DFT results

- Mg2Zn3Ti5O15 in R-3: r2SCAN+U energy above the lowest-energy combination of other phases 6 meV per atom
- LaCo4Sn3Sb9 in R3, No. 146: r2SCAN+rVV10 energy above the lowest-energy combination of other phases -12 meV per atom
- Li5MgZnAs3 in P3m1, No. 156: r²SCAN energy above the lowest-energy combination of other phases 24 meV per atom
- CsGaSnTe4 in P4/n, No. 85: r2SCAN+rVV10 energy above the lowest-energy combination of other phases 26 meV per atom